formula	space group	system	method	remark	result
La-Rh-Co-Ga compound LaRh2CoGa4	R-3m, No. 166	-	r²SCAN	-	density of states within about 0.4 eV of the Fermi energy 0.453 states/eV per atom
Ca-Au-Ga compound CaAuGa6	P4/mmm, No. 123	Li substituting for Au, 1 out of 4	r2SCAN+SOC	-	density of states within about 0.4 eV of the Fermi energy 0.266 states/eV per atom
Sr2RuGa3	P63/mmc	-	GGA-PBEsol	-	density of states within about 0.4 eV of the Fermi energy 0.573 states/eV per atom; GH 39.39 GPa; VRH Young's modulus 97.03 GPa; single-crystal elastic constant C11 89.50 GPa; single-crystal elastic constant C12 26.77 GPa; single-crystal elastic constant C13 44.80 GPa
Mn4C (manganese carbide)	Pm-3m, No. 221	neutral vacancy on the Mn sublattice (14-fold site), 40-atom simulation cell	r2SCAN+rVV10	-	density of states within about 0.4 eV of the Fermi energy 0.726 states/eV per atom; DOS spin polarization near EF -29.55 %; net spin magnetic moment per cell 97.09 Bohr magnetons; largest local spin magnetic moment μ_spin 4.128 Bohr magnetons
CoAl6Ge2	P31m	neutral Al vacancy (10-fold site), 27-atom cell	GGA-PBEsol	-	density of states within about 0.4 eV of the Fermi energy 0.322 states/eV per atom
Ni-Sn compound Ni7Sn	P-6m2, No. 187	neutral vacancy on the Ni sublattice (site 3 of 3), 24-atom simulation cell	HSE	-	density of states within about 0.4 eV of the Fermi energy 0.297 states/eV per atom; DOS spin polarization near EF -11.17 %; net spin magnetic moment per cell 14.72 Bohr magnetons; largest local spin magnetic moment μ_spin 1.070 Bohr magnetons
A15 Nb3Si	Pm-3n	Mo substituting for Si, 1 in 8	GGA-PBEsol	-	density of states within about 0.4 eV of the Fermi energy 0.912 states/eV per atom
Ti-Ru compound Ti2Ru	P4/mmm, No. 123	-	OFR2	-	density of states within about 0.4 eV of the Fermi energy 0.822 states/eV per atom
B2 cobalt monoaluminide	-	Si substituting for Al, 1 out of 16	OFR2	-	density of states within about 0.4 eV of the Fermi energy 0.554 states/eV per atom
Cr-Ru compound Cr3Ru	P4/mmm, No. 123	W substituting for Cr (13-fold site), 1 out of 24	MS-PBEl	doubtful	density of states within about 0.4 eV of the Fermi energy 0.727 states/eV per atom; DOS spin polarization near EF 32.85 %; net spin magnetic moment per cell 11.65 Bohr magnetons; largest local spin magnetic moment μ_spin 1.593 Bohr magnetons
C3Ge4Si7	Cm, No. 8	neutral Ge antisite on the Si site (site 3 of 7), 42-atom simulation cell	r2SCAN+SOC	-	density of states within about 0.4 eV of the Fermi energy 0.073 states/eV per atom
Ba-Rh-Au-Cu compound Ba8RhAu2Cu	P2/m, No. 10	-	r²SCAN	-	density of states within about 0.4 eV of the Fermi energy 0.721 states/eV per atom
Mg-Nb-Zn compound MgNbZn2	P4/mmm, No. 123	neutral Mg antisite on the Nb site, 32-atom simulation cell	GGA-PBEsol	-	density of states within about 0.4 eV of the Fermi energy 0.346 states/eV per atom
Zr-Pt-Au-Al compound Zr3Pt2AuAl3	P31m, No. 157	Fe substituting for Pt, 1 out of 6	r²SCAN	-	density of states within about 0.4 eV of the Fermi energy 0.426 states/eV per atom
Ta-Nb-Sn compound TaNbSn	I4mm, No. 107	neutral Nb antisite on the Ta site, 27-atom simulation cell	BLYP	-	density of states within about 0.4 eV of the Fermi energy 0.530 states/eV per atom
Ca-Ag-Cu compound CaAgCu4	F-43m, No. 216	Hf substituting for Ca, 1 out of 4	HSE	-	density of states within about 0.4 eV of the Fermi energy 0.376 states/eV per atom
CrPt6Sb (chromium platinum antimonide)	P4/mmm, No. 123	-	r2SCAN+rVV10	-	density of states within about 0.4 eV of the Fermi energy 0.845 states/eV per atom; DOS spin polarization near EF 44.67 %; largest local spin magnetic moment μ_spin 3.378 Bohr magnetons
HfTaC2	R-3m	Nb substituting for Ta, 1 in 7	r²SCAN	-	density of states within about 0.4 eV of the Fermi energy 0.263 states/eV per atom
Ta3W2N5	Amm2	-	r2SCAN+SOC	-	density of states within about 0.4 eV of the Fermi energy 0.328 states/eV per atom
Ge3Nb2Si5W2	Pmm2, No. 25	Bi substituting for Ge (site 2 of 3), 1 out of 6	WC	-	density of states within about 0.4 eV of the Fermi energy 0.287 states/eV per atom
Zr-Ni-Au-Al compound Zr2NiAu3Al2	P3m1, No. 156	neutral vacancy on the Zr sublattice (next to 6 Al, 7 Au and 1 Ni), 32-atom simulation cell	HSE	-	density of states within about 0.4 eV of the Fermi energy 0.343 states/eV per atom
NbS6Te2W3	P3m1, No. 156	-	rVV10	-	density of states within about 0.4 eV of the Fermi energy 0.300 states/eV per atom
Ti5Mo3Al4N4 (titanium molybdenum aluminum nitride)	P3m1, No. 156	Cd substituting for Al (site 1 of 4), x_Cd = 25%	GGA-PBEsol	-	density of states within about 0.4 eV of the Fermi energy 0.586 states/eV per atom
Ti-V compound Ti6V7	R-3m, No. 166	-	LDA	-	density of states within about 0.4 eV of the Fermi energy 1.829 states/eV per atom
In-Sn-Bi compound In9SnBi2	P4/mmm, No. 123	neutral Sn antisite on the In site (site 3 of 4), 24-atom simulation cell	GGA-PBEsol	-	density of states within about 0.4 eV of the Fermi energy 0.518 states/eV per atom
La2Cu2P3 (lanthanum copper phosphide)	P-1, No. 2	-	SOGGA11	-	density of states within about 0.4 eV of the Fermi energy 0.166 states/eV per atom
Ba-Mg-Ag-Zn compound Ba2MgAg3Zn4	P-4m2, No. 115	neutral Zn self-interstitial, 30-atom simulation cell	SOGGA	-	density of states within about 0.4 eV of the Fermi energy 0.544 states/eV per atom
Mg4Rh7As6 (magnesium rhodium arsenide)	Im-3m, No. 229	Mn substituting for Mg, 1 out of 8	r²SCAN	-	density of states within about 0.4 eV of the Fermi energy 0.339 states/eV per atom; DOS spin polarization near EF -0.97 %; net spin magnetic moment per cell 4.344 Bohr magnetons; largest local spin magnetic moment μ_spin 4.405 Bohr magnetons
Ge2Sc7Te2	Imm2, No. 44	-	LDA	-	density of states within about 0.4 eV of the Fermi energy 1.055 states/eV per atom
AuS2Sb2	P-1, No. 2	-	rVV10	-	density of states within about 0.4 eV of the Fermi energy 0.241 states/eV per atom
Sr2IrRh4Sb3	P-4m2	neutral Sb vacancy (5-fold site), 30-atom cell	optB88-vdW	-	density of states within about 0.4 eV of the Fermi energy 0.691 states/eV per atom
La-Pt-Ga compound LaPt4Ga6	P-6m2, No. 187	Cu substituting for Pt (8-fold site), 1 out of 12	GGA-PBEsol	-	density of states within about 0.4 eV of the Fermi energy 0.359 states/eV per atom